First-principles data

Formula  Case  Functional  Remark  Result
H at an interstitial site near the interface between (001)-oriented silicon and its SiO2 overlayer in model 3  host a-SiO2, depth from interface 1: 1.3 Å, bonded neighbors: 1 Si at q = +1, 1 Si at q = -1  HISS  one site in one model; one charge is only metastable; its rebonding leaves an atom further out short of a bond; the H stays a proton, with its electrons on the stack's own atoms; the same calculation in HSE06 missed its lab check  transition level above valence band of Si (+1/0) 1.71 eV; transition level above valence band of Si (0/-1) 1.43 eV
V_Si near the Si4O5N2/Si(001) interface  Si side of interface 2, 3.3 Å in, site bound to 4 Si  HISS  one site in one model; one charge is only metastable; includes a wider rearrangement of the stack; the carrier is trapped on other atoms nearby; its rebonding leaves an atom further out short of a bond; not converged with the cell's size; a broken-symmetry spin state; the same calculation in HSE06 missed its lab check  transition level above valence band of Si (0/-1) 1.43 eV; transition level above valence band of Si (0/-2) 1.50 eV; transition level above valence band of Si (-1/-2) 1.57 eV